DFT results

Al3InP4 (space group P-4m2), tin-for-indium substitution, 1 out of 4 by r2SCAN meta-GGA -> substitution energy 1.63 eV
ZrCdTlF7 (space group Cmcm), indium-for-cadmium substitution, 1 out of 4 by HSE06 hybrid DFT -> substitution energy 1.25 eV
four-layer hexagonal RuBaO3, iron-for-ruthenium substitution, 1 out of 8 by DFT (PBEsol) (remark: doubtful) -> substitution energy -0.81 eV
15R-SiC (space group R3m), Sn substituting for Si (site 3 of 5), 1 in 20 by r2SCAN+SOC -> substitution energy 3.25 eV
Cu2MgSiS2Se2 (space group Fmm2), antimony-for-silicon substitution, 1 out of 4 by PET-OMAD-S (machine-learned potential) -> substitution energy 2.00 eV
Ni2GeO4 (space group Fd-3m), Se substituting for Ge, 1 in 8 by r2SCAN meta-GGA -> substitution energy 5.17 eV
Si4CGe3 (space group Pmm2), B substituting for C, 1 in 4 by DFT-LDA (remark: doubtful: it includes the strain energy of another functional's geometry) -> substitution energy -0.67 eV
Cs2As3 (space group Fmmm), lead-for-arsenic substitution (site 2 of 2), 1 out of 18 by r2SCAN+rVV10 (remark: doubtful: it includes the strain energy of another functional's geometry) -> substitution energy 0.84 eV